Relaxed structures from a DFT study of Ni at the Σ3 (111)[1-10] symmetric tilt grain boundary in fcc Rh

They can include metastable forms and reference structures, such as a clean host or a free molecule. Learned potentials proposed many of the starting structures, and made any amorphous part.

A periodic cell (NiRh143, net moment 2.4 μB), relaxed in r2SCAN with the first 12 atoms held:
144
Lattice="8.0623 4.6548 0 -8.0623 4.6548 0 0 0 26.3366" pbc="T T T"
Rh -0.672 1.163 0
Rh 2.016 1.164 0
Rh -4.703 3.491 0
Rh -2.016 3.491 0
Rh 0.672 3.491 0
Rh 3.359 3.491 0
Rh 6.047 3.491 0
Rh -3.359 5.818 0
Rh -0.672 5.818 0
Rh 2.016 5.818 0
Rh 4.703 5.818 0
Rh 0.672 8.146 0
Rh 0.67 0.387 2.202
Rh -3.361 2.714 2.202
Rh -0.673 2.714 2.202
Rh 2.014 2.714 2.203
Rh 4.702 2.714 2.201
Rh -4.705 5.042 2.201
Rh -2.017 5.042 2.201
Rh 0.67 5.042 2.202
Rh 3.358 5.042 2.202
Rh 6.045 5.042 2.203
Rh -0.673 7.369 2.202
Rh 2.014 7.369 2.202
Rh -2.019 1.938 4.391
Rh 0.669 1.938 4.391
Rh 3.357 1.937 4.391
Rh -6.05 4.265 4.391
Rh -3.362 4.265 4.391
Rh -0.675 4.265 4.391
Rh 2.013 4.265 4.391
Rh 4.7 4.266 4.391
Rh 7.387 4.265 4.391
Rh -2.019 6.592 4.391
Rh 0.669 6.592 4.391
Rh 3.356 6.593 4.391
Rh -0.675 1.162 6.588
Rh 2.012 1.161 6.588
Rh -4.707 3.489 6.588
Rh -2.019 3.489 6.588
Rh 0.671 3.487 6.593
Rh 3.356 3.489 6.588
Rh 6.043 3.489 6.588
Rh -3.363 5.816 6.59
Rh -0.675 5.816 6.588
Rh 2.012 5.816 6.588
Rh 4.7 5.819 6.593
Rh 0.666 8.142 6.593
Rh 0.668 0.387 8.786
Rh -3.363 2.714 8.787
Rh -0.677 2.713 8.786
Rh 2.013 2.712 8.787
Rh -4.706 5.041 8.787
Rh -2.02 5.041 8.787
Rh 0.668 5.041 8.786
Rh 3.355 5.039 8.786
Rh 6.043 5.039 8.786
Rh -3.363 7.367 8.787
Rh -0.677 7.367 8.787
Rh 2.013 7.367 8.786
Rh -2.023 1.938 10.975
Rh 0.669 1.938 10.975
Rh -6.048 4.266 10.974
Rh -3.365 4.274 10.983
Rh -0.681 4.266 10.974
Rh 2.01 4.261 10.975
Rh 4.697 4.259 10.974
Rh -4.699 6.586 10.983
Rh -2.03 6.586 10.983
Rh 0.664 6.592 10.975
Rh 3.356 6.592 10.975
Rh -0.678 8.916 10.975
Rh -0.679 1.16 13.169
Rh -4.702 3.507 13.169
Rh -2.03 3.507 13.169
Rh 0.664 3.488 13.169
Rh 3.366 3.47 13.169
Rh -6.033 5.811 13.169
Ni -3.367 5.814 13.169
Rh -0.7 5.811 13.169
Rh 2.009 5.814 13.169
Rh 4.696 5.813 13.169
Rh -2.036 8.125 13.169
Rh 0.666 8.142 13.169
Rh -2.023 1.938 15.363
Rh 0.669 1.938 15.363
Rh -6.048 4.266 15.364
Rh -3.364 4.274 15.354
Rh -0.681 4.266 15.364
Rh 2.011 4.261 15.363
Rh 4.698 4.259 15.364
Rh -4.699 6.586 15.354
Rh -2.029 6.586 15.354
Rh 0.665 6.593 15.363
Rh 3.357 6.593 15.363
Rh -0.677 8.916 15.363
Rh 0.667 0.386 17.551
Rh -3.364 2.714 17.551
Rh -0.678 2.712 17.551
Rh 2.012 2.712 17.551
Rh -4.707 5.04 17.551
Rh -2.021 5.04 17.551
Rh 0.667 5.041 17.551
Rh 3.354 5.039 17.551
Rh 6.043 5.039 17.551
Rh -3.364 7.366 17.551
Rh -0.677 7.367 17.551
Rh 2.012 7.367 17.551
Rh -0.675 1.162 19.749
Rh 2.012 1.161 19.75
Rh -4.707 3.489 19.749
Rh -2.019 3.489 19.75
Rh 0.671 3.487 19.744
Rh 3.356 3.489 19.75
Rh 6.043 3.489 19.75
Rh -3.363 5.816 19.747
Rh -0.675 5.816 19.75
Rh 2.012 5.816 19.749
Rh 4.699 5.819 19.744
Rh 0.666 8.142 19.744
Rh -2.018 1.938 21.946
Rh 0.67 1.938 21.945
Rh 3.357 1.938 21.946
Rh -6.049 4.265 21.946
Rh -3.362 4.266 21.946
Rh -0.674 4.265 21.946
Rh 2.014 4.265 21.946
Rh 4.701 4.266 21.946
Rh 7.388 4.265 21.945
Rh -2.018 6.593 21.946
Rh 0.669 6.593 21.945
Rh 3.357 6.593 21.945
Rh 0.669 0.386 24.134
Rh -3.362 2.714 24.134
Rh -0.674 2.714 24.135
Rh 2.013 2.714 24.134
Rh 4.701 2.714 24.136
Rh -4.705 5.041 24.136
Rh -2.018 5.041 24.136
Rh 0.67 5.041 24.134
Rh 3.357 5.041 24.134
Rh 6.045 5.041 24.134
Rh -0.674 7.369 24.135
Rh 2.013 7.369 24.134

A periodic cell (NiRh143, net moment 2.6 μB), relaxed in r2SCAN with the first 12 atoms held:
144
Lattice="8.0623 4.6548 0 -8.0623 4.6548 0 0 0 26.3366" pbc="T T T"
Rh -0.672 1.163 0
Rh 2.016 1.164 0
Rh -4.703 3.491 0
Rh -2.016 3.491 0
Rh 0.672 3.491 0
Rh 3.359 3.491 0
Rh 6.047 3.491 0
Rh -3.359 5.818 0
Rh -0.672 5.818 0
Rh 2.016 5.818 0
Rh 4.703 5.818 0
Rh 0.672 8.146 0
Rh 0.67 0.386 2.202
Rh -3.361 2.714 2.202
Rh -0.674 2.714 2.202
Rh 2.014 2.714 2.202
Rh 4.702 2.714 2.202
Rh -4.705 5.041 2.202
Rh -2.017 5.042 2.202
Rh 0.671 5.041 2.202
Rh 3.358 5.041 2.202
Rh 6.045 5.042 2.202
Rh -0.674 7.369 2.202
Rh 2.014 7.369 2.202
Rh -2.019 1.94 4.395
Rh 0.669 1.938 4.39
Rh 3.356 1.937 4.39
Rh -6.053 4.263 4.395
Rh -3.363 4.265 4.39
Rh -0.674 4.265 4.389
Rh 2.015 4.263 4.395
Rh 4.7 4.266 4.39
Rh 7.387 4.266 4.389
Rh -2.019 6.592 4.392
Rh 0.669 6.591 4.389
Rh 3.356 6.592 4.39
Rh -0.675 1.159 6.588
Rh 2.013 1.163 6.588
Rh -4.705 3.489 6.588
Rh -2.02 3.491 6.59
Rh 0.666 3.489 6.588
Rh 3.357 3.487 6.59
Rh -3.362 5.817 6.588
Rh -0.677 5.817 6.588
Rh 2.01 5.817 6.588
Rh 4.699 5.814 6.588
Rh -2.019 8.142 6.588
Rh 0.666 8.142 6.589
Rh -3.362 2.712 8.785
Rh -0.678 2.713 8.785
Rh 2.012 2.714 8.785
Rh -7.394 5.038 8.785
Rh -4.705 5.042 8.785
Rh -2.02 5.05 8.794
Rh 0.664 5.042 8.785
Rh 3.354 5.038 8.785
Rh 6.042 5.036 8.785
Rh -3.355 7.362 8.794
Rh -0.685 7.362 8.794
Rh 2.01 7.369 8.785
Rh -2.021 1.936 10.969
Rh 0.666 1.936 10.969
Rh 4.708 4.245 10.968
Rh -6.053 4.263 10.969
Rh -3.355 4.281 10.968
Rh -0.688 4.281 10.968
Rh 2.01 4.263 10.969
Rh -4.688 6.591 10.968
Ni -2.021 6.591 10.961
Rh 0.646 6.59 10.968
Rh 3.354 6.59 10.969
Rh -0.688 8.9 10.968
Rh -3.354 5.822 13.149
Rh -0.692 5.822 13.148
Rh -2.023 8.126 13.148
Rh -0.682 1.158 13.165
Rh -4.711 3.49 13.164
Rh -2.023 3.487 13.162
Rh 0.665 3.49 13.165
Rh 3.352 3.486 13.162
Rh -6.052 5.812 13.164
Rh 2.006 5.812 13.165
Rh 4.699 5.813 13.165
Rh 0.664 8.141 13.162
Rh -2.02 1.937 15.364
Rh 0.667 1.937 15.363
Rh -6.052 4.264 15.364
Rh -3.364 4.265 15.362
Rh -0.677 4.265 15.361
Rh 2.011 4.264 15.364
Rh 4.699 4.263 15.361
Rh 7.384 4.263 15.361
Rh -4.707 6.59 15.362
Rh -2.02 6.591 15.352
Rh 0.666 6.59 15.361
Rh 3.355 6.591 15.363
Rh -3.364 2.713 17.55
Rh -0.677 2.713 17.55
Rh 2.012 2.712 17.55
Rh 3.355 5.039 17.55
Rh 0.666 0.384 17.55
Rh -4.707 5.04 17.552
Rh -2.021 5.04 17.551
Rh 0.666 5.04 17.552
Rh 6.042 5.039 17.552
Rh -3.363 7.366 17.551
Rh -0.678 7.366 17.551
Rh 2.01 7.366 17.55
Rh -0.676 1.162 19.748
Rh 2.012 1.161 19.748
Rh -4.707 3.489 19.748
Rh -2.019 3.489 19.748
Rh 0.669 3.489 19.748
Rh 3.356 3.488 19.748
Rh 6.043 3.489 19.749
Rh -3.363 5.816 19.749
Rh -0.676 5.816 19.749
Rh 2.012 5.816 19.748
Rh 4.699 5.816 19.748
Rh 0.668 8.143 19.748
Rh -2.018 1.938 21.945
Rh 0.67 1.938 21.945
Rh 3.357 1.938 21.946
Rh -6.049 4.265 21.946
Rh -3.362 4.265 21.946
Rh -0.674 4.265 21.946
Rh 2.014 4.265 21.945
Rh 4.701 4.265 21.946
Rh 7.388 4.265 21.946
Rh -2.018 6.593 21.946
Rh 0.67 6.593 21.946
Rh 3.357 6.593 21.945
Rh 0.67 0.387 24.135
Rh -3.361 2.714 24.135
Rh -0.674 2.714 24.135
Rh 2.013 2.714 24.134
Rh 4.701 2.714 24.135
Rh -4.705 5.041 24.135
Rh -2.018 5.041 24.135
Rh 0.67 5.041 24.135
Rh 3.357 5.041 24.134
Rh 6.045 5.041 24.135
Rh -0.674 7.369 24.135
Rh 2.013 7.369 24.135

A slab (NiRh143, net moment 9.3 μB), relaxed in r2SCAN with the first 12 atoms held:
144
Lattice="8.0623 4.6548 0 -8.0623 4.6548 0 0 0 37.06" pbc="T T F"
Rh -0.671 1.163 19.633
Rh -4.702 3.491 19.633
Rh -2.015 3.491 19.633
Rh 0.672 3.491 19.633
Rh 3.36 3.491 19.633
Rh 6.047 3.491 19.633
Rh -6.046 5.818 19.633
Rh -3.359 5.818 19.633
Rh -0.671 5.818 19.633
Rh 2.016 5.818 19.633
Rh 4.704 5.818 19.633
Rh 0.672 8.146 19.633
Rh -0.678 1.155 6.523
Rh 2.008 1.163 6.519
Rh -4.704 3.488 6.519
Rh -1.999 3.5 6.549
Rh 0.643 3.501 6.549
Rh 3.349 3.488 6.519
Rh -3.369 5.817 6.523
Rh -0.677 5.788 6.549
Rh 2.014 5.817 6.522
Rh 4.7 5.818 6.519
Rh -2.019 8.139 6.519
Rh 0.664 8.138 6.519
Rh 3.353 1.939 8.667
Rh -2.01 1.951 8.669
Rh 0.659 1.951 8.669
Rh -6.051 4.264 8.67
Rh -3.347 4.266 8.669
Ni -0.676 4.264 8.653
Rh 1.995 4.266 8.669
Rh 4.699 4.264 8.67
Rh -2.012 6.577 8.669
Rh 0.661 6.577 8.669
Rh 3.358 6.593 8.667
Rh -0.676 8.916 8.667
Rh 0.666 0.384 10.842
Rh -3.359 2.715 10.841
Rh -0.676 2.722 10.832
Rh 2.007 2.715 10.842
Rh 4.697 2.711 10.842
Rh -4.707 5.042 10.843
Rh -2.011 5.035 10.832
Rh 0.659 5.035 10.833
Rh 3.355 5.042 10.842
Rh 6.045 5.039 10.843
Rh -0.676 7.362 10.842
Rh 2.013 7.366 10.842
Rh -0.676 1.161 13.046
Rh 2.009 1.162 13.047
Rh -4.705 3.491 13.047
Rh -2.017 3.49 13.045
Rh 0.666 3.49 13.045
Rh 3.354 3.49 13.047
Rh -3.363 5.816 13.046
Rh -0.676 5.814 13.045
Rh 2.011 5.816 13.046
Rh 4.702 5.816 13.047
Rh -2.02 8.141 13.047
Rh 0.669 8.141 13.047
Rh -2.019 1.938 15.245
Rh 0.67 1.938 15.245
Rh -6.049 4.265 15.244
Rh -3.362 4.264 15.245
Rh -0.674 4.265 15.241
Rh 2.013 4.264 15.245
Rh 4.701 4.265 15.244
Rh 7.388 4.269 15.237
Rh -4.702 6.591 15.238
Rh -2.017 6.593 15.245
Rh 0.669 6.593 15.245
Rh 3.354 6.591 15.238
Rh 0.671 0.387 17.431
Rh -3.361 2.714 17.431
Rh -0.673 2.715 17.431
Rh 2.016 2.714 17.431
Rh 4.702 2.714 17.431
Rh -4.704 5.042 17.431
Rh -2.016 5.042 17.431
Rh 0.671 5.042 17.432
Rh 3.358 5.042 17.431
Rh 6.046 5.042 17.431
Rh -0.673 7.37 17.431
Rh 2.015 7.369 17.431
Rh 0.672 0.387 21.835
Rh -3.359 2.715 21.835
Rh -0.672 2.715 21.835
Rh 2.016 2.715 21.835
Rh 4.703 2.715 21.835
Rh -4.703 5.042 21.835
Rh -2.015 5.042 21.835
Rh 0.672 5.042 21.835
Rh 3.36 5.042 21.835
Rh 6.047 5.042 21.835
Rh -0.672 7.37 21.835
Rh 2.016 7.37 21.835
Rh -2.016 1.939 24.024
Rh 0.671 1.939 24.024
Rh 3.359 1.939 24.023
Rh -6.047 4.266 24.024
Rh -3.36 4.266 24.024
Rh -0.672 4.266 24.024
Rh 2.015 4.266 24.024
Rh 4.702 4.266 24.024
Rh 7.39 4.266 24.023
Rh -2.016 6.593 24.024
Rh 0.671 6.593 24.024
Rh 3.359 6.593 24.023
Rh -0.674 1.162 26.23
Rh 2.014 1.162 26.23
Rh -4.705 3.489 26.23
Rh -2.017 3.489 26.23
Rh 0.67 3.489 26.23
Rh 3.357 3.489 26.23
Rh 6.045 3.489 26.23
Rh -3.361 5.817 26.23
Rh -0.674 5.817 26.23
Rh 2.014 5.817 26.23
Rh 4.701 5.817 26.23
Rh 0.67 8.144 26.23
Rh 0.671 0.387 28.408
Rh -3.36 2.714 28.408
Rh -0.673 2.714 28.409
Rh 2.015 2.714 28.408
Rh 4.702 2.714 28.408
Rh -4.704 5.042 28.408
Rh -2.017 5.042 28.409
Rh 0.671 5.042 28.408
Rh 3.358 5.042 28.408
Rh 6.046 5.041 28.408
Rh -0.673 7.369 28.408
Rh 2.015 7.369 28.408
Rh -2.019 1.937 30.561
Rh 0.668 1.937 30.561
Rh 3.356 1.937 30.561
Rh -6.05 4.264 30.561
Rh -3.363 4.264 30.561
Rh -0.675 4.264 30.561
Rh 2.012 4.264 30.561
Rh 4.7 4.264 30.561
Rh 7.387 4.264 30.561
Rh -2.019 6.592 30.561
Rh 0.669 6.592 30.561
Rh 3.356 6.592 30.561

A slab (NiRh143, net moment 9.8 μB), relaxed in r2SCAN with the first 12 atoms held:
144
Lattice="8.0623 4.6548 0 -8.0623 4.6548 0 0 0 37.06" pbc="T T F"
Rh -0.671 1.163 19.633
Rh -4.702 3.491 19.633
Rh -2.015 3.491 19.633
Rh 0.672 3.491 19.633
Rh 3.36 3.491 19.633
Rh 6.047 3.491 19.633
Rh -6.046 5.818 19.633
Rh -3.359 5.818 19.633
Rh -0.671 5.818 19.633
Rh 2.016 5.818 19.633
Rh 4.704 5.818 19.633
Rh 0.672 8.146 19.633
Rh -0.678 1.16 6.508
Rh 2.009 1.159 6.508
Rh -4.709 3.487 6.508
Rh -2.022 3.487 6.508
Rh 0.666 3.487 6.508
Rh 3.353 3.487 6.508
Rh 6.04 3.487 6.508
Rh -3.365 5.814 6.508
Rh -0.678 5.814 6.508
Rh 2.009 5.814 6.508
Rh 4.697 5.814 6.508
Rh 0.666 8.142 6.508
Rh -2.019 1.937 8.662
Rh 0.668 1.937 8.662
Rh 3.356 1.937 8.662
Rh -6.05 4.264 8.662
Rh -3.363 4.264 8.662
Rh -0.675 4.264 8.662
Rh 2.012 4.264 8.662
Rh 4.7 4.264 8.662
Rh 7.387 4.264 8.662
Rh -2.019 6.592 8.662
Rh 0.668 6.592 8.662
Rh 3.356 6.592 8.662
Rh 0.668 0.385 10.84
Rh -3.363 2.712 10.84
Rh -0.676 2.713 10.84
Rh 2.012 2.712 10.84
Rh 4.699 2.712 10.84
Rh -4.707 5.04 10.84
Rh -2.019 5.04 10.84
Rh 0.668 5.04 10.84
Rh 3.355 5.04 10.84
Rh 6.043 5.04 10.84
Rh -0.676 7.367 10.84
Rh 2.012 7.367 10.84
Rh -0.675 1.161 13.046
Rh 2.012 1.161 13.045
Rh -4.707 3.489 13.046
Rh -2.019 3.488 13.046
Rh 0.668 3.489 13.046
Rh 3.356 3.489 13.046
Rh 6.043 3.488 13.045
Rh -3.363 5.816 13.045
Rh -0.675 5.816 13.045
Rh 2.012 5.816 13.046
Rh 4.699 5.816 13.046
Rh 0.668 8.143 13.046
Rh -2.018 1.938 15.243
Rh 0.67 1.938 15.243
Rh 3.357 1.938 15.242
Rh -6.049 4.265 15.243
Rh -3.362 4.265 15.242
Rh -0.674 4.265 15.242
Rh 2.013 4.265 15.243
Rh 4.701 4.265 15.242
Rh 7.388 4.265 15.242
Rh -2.018 6.593 15.242
Rh 0.67 6.593 15.242
Rh 3.357 6.593 15.243
Rh 0.671 0.387 17.431
Rh -3.36 2.714 17.431
Rh -0.673 2.714 17.431
Rh 2.015 2.714 17.432
Rh 4.702 2.714 17.431
Rh -4.704 5.042 17.431
Rh -2.016 5.042 17.431
Rh 0.671 5.042 17.431
Rh 3.359 5.042 17.431
Rh 6.046 5.042 17.431
Rh -0.673 7.369 17.431
Rh 2.015 7.369 17.432
Rh 0.672 0.387 21.835
Rh -3.359 2.715 21.835
Rh -0.672 2.715 21.835
Rh 2.016 2.715 21.834
Rh -4.704 5.042 21.836
Rh -2.015 5.043 21.835
Rh 0.673 5.042 21.836
Rh 3.36 5.042 21.835
Rh 6.047 5.044 21.836
Rh -3.358 7.369 21.835
Rh -0.672 7.369 21.835
Rh 2.016 7.37 21.834
Rh -2.016 1.941 24.027
Rh 0.671 1.939 24.022
Rh -6.049 4.265 24.026
Rh -3.361 4.266 24.023
Rh -0.671 4.266 24.023
Rh 2.017 4.265 24.027
Rh 4.703 4.266 24.023
Rh 7.389 4.267 24.022
Rh -4.704 6.592 24.023
Rh -2.016 6.593 24.027
Rh 0.672 6.593 24.022
Rh 3.359 6.593 24.022
Rh -0.672 1.16 26.229
Rh 2.014 1.164 26.23
Rh -4.703 3.489 26.23
Rh -2.018 3.486 26.223
Rh 0.668 3.489 26.23
Rh 3.354 3.491 26.223
Rh 6.045 3.49 26.23
Rh -3.361 5.817 26.23
Rh -0.673 5.816 26.23
Rh 2.013 5.819 26.229
Rh 4.7 5.815 26.23
Rh 0.673 8.146 26.223
Rh -3.358 2.716 28.41
Rh -0.675 2.715 28.409
Rh 2.017 2.716 28.41
Rh -7.392 5.038 28.409
Rh -4.703 5.042 28.409
Rh 0.67 5.042 28.409
Rh 3.358 5.039 28.409
Rh 6.046 5.04 28.409
Rh -2.017 5.053 28.413
Rh -3.351 7.363 28.413
Rh -0.683 7.363 28.411
Rh 2.012 7.37 28.409
Ni -2.019 6.592 30.538
Rh -2.019 1.938 30.562
Rh 0.669 1.937 30.563
Rh 4.712 4.247 30.557
Rh -6.051 4.264 30.561
Rh -3.353 4.284 30.557
Rh -0.684 4.283 30.557
Rh 2.014 4.264 30.562
Rh -4.685 6.59 30.557
Rh 0.648 6.591 30.557
Rh 3.356 6.593 30.563
Rh -0.686 8.901 30.557
